formula, space group, system, method, remark, result
LaEr₂In₃, No. 123, -, PET-OMat-S (machine-learned potential), without LO-TO splitting, highest Γ-point phonon frequency 120 cm^-1
Zr₆CoIn₂, No. 189, -, DFT-HSE06, -, calculated electronic band gap 0.00 eV
CdHgSeTe, No. 156, -, DFT-HSE06, -, calculated electronic band gap 0.22 eV
InGa5Sb3As3, P3m1, -, PET-MAD-S 1.6 (machine-learned potential), -, lowest optical-branch frequency at the BZ center (negative for an imaginary mode) 30.45 cm^-1; orientation-averaged phonon thermal conductivity at 300 K 15.07 W/(m·K); lattice thermal conductivity perpendicular to the c axis at 300 K 17.28 W/(m·K); lattice thermal conductivity parallel to c (300 K) 10.64 W/(m·K); average lattice thermal conductivity of the isotopically pure crystal at 300 K 15.27 W/(m·K)
SrAl₂As₂, No. 194, -, DFT-PBEsol, -, compression modulus 59 GPa
PbBr₃, No. 12, +1.12% shear strain between [100] and [010], rev-vdW-DF2, -, lowest optical-branch frequency at the BZ center (negative for an imaginary mode) 25.20 cm^-1
Ba₂Ca₂SiGeS₈, No. 6, -, evGW0@r²SCAN, -, calculated electronic band gap 4.45 eV
Pt₄BP, No. 123, -, SevenNet-l3i5 (machine-learned potential), -, volume 14.4 Å³/atom
SrPt₂In₂, No. 139, -, DFT-r2SCAN, -, "density of states within about 0.2 eV of the Fermi energy 0.481 states/eV per atom; directionally averaged bare plasma frequency 5.888 eV; ħω_p,ab 6.072 eV; intraband plasma energy for polarisation parallel to the c axis 5.503 eV; direction-averaged resistivity scaling figure of merit (ρ0λ) 11.76 10⁻¹⁶ Ω m²; basal-plane ρλ 10.60 10⁻¹⁶ Ω m²"
CuAu-ordered copper aluminum diselenide, -, +0.8% uniaxial strain along [110], HSE06+D3, -, average transverse strain -0.315 %
Mo₆RhNi, No. 200, -, DFT-HSE06, -, ΔEf 0.11 eV/atom
Fe₃PtMn₂, No. 65, -, DFT-PBEsol, doubtful, density 11.44 g/cm^3; mean nearest-neighbor separation 2.466 Å; a 3.556 Å; length of lattice vector b 10.64 Å; lattice parameter c 3.624 Å; average of the 12 shortest interatomic distances from the Mn site 2.515 Å
Ba2HfPdO6, Fm-3m, -, PET-OMat-S+D3(BJ) (machine-learned potential), -, lowest optical-branch frequency at the BZ center (negative for an imaginary mode) 117.8 cm^-1; orientation-averaged phonon thermal conductivity at 300 K 6.642 W/(m·K); average lattice thermal conductivity of the isotopically pure crystal at 300 K 6.682 W/(m·K)
nickel gallium sulfide, No. 12, -, r²SCAN+rVV10, -, volume 19.4 Å³/atom
L21 ScCo₂Sn, -, at 15 GPa, DFT-PBEsol, without LO-TO splitting, highest Γ-point phonon frequency 301 cm^-1
chalcopyrite CuBS₂, -, -0.5% uniaxial strain along [110], DFT-r2SCAN, -, "lowest optical-branch frequency at the BZ center (negative for an imaginary mode) 104.2 cm^-1; relative permittivity εr (electronic contribution, averaged over directions) 7.796; long-wavelength refractive index n∞ averaged over polarisation directions 2.792"
NiFeS₂, No. 115, -, r²SCAN+SOC, -, density of states within about 0.4 eV of the Fermi energy 0.647 states/eV per atom; largest local spin magnetic moment μ_spin 3.053 μB; highest atom-resolved orbital moment mL in absolute value 0.061 μB
Ta₃CuAl₂, No. 6, -, HSE12+SOC, -, calculated electronic band gap 0.00 eV
InNbO4, P2/c, +4.5% shear strain between [100] and [010], CAM-B3LYP, -, lowest optical-branch frequency at the BZ center (negative for an imaginary mode) 117.5 cm^-1
Au₂CrO₂, No. 164, "+1% biaxial strain in the (0001) plane, other dimensions held", MS-PBEl, -, DOS spin polarization near EF 84.77 %; largest local spin magnetic moment μ_spin 2.696 μB
V2In, I4/mmm, -2% biaxial strain in the (001) plane, DFT-PBEsol, -, lowest optical-branch frequency at the BZ center (negative for an imaginary mode) 165.2 cm^-1
WCuAl, Fmmm, -, r²SCAN+rVV10, -, volume 14.1 Å³/atom
MgCdGe₂P₄, No. 82, -, DFT-PBEsol, -, orientationally averaged effective hole mass (harmonic average) 0.244 mₑ; shear modulus (VRH average) 33.48 GPa; Young's modulus E in the Hill approximation 86.81 GPa; c11 106.3 GPa; c12 54.46 GPa
RuNi₃Ge₂, No. 99, -, DFT-PBEsol, -, ΔEf -0.25 eV/atom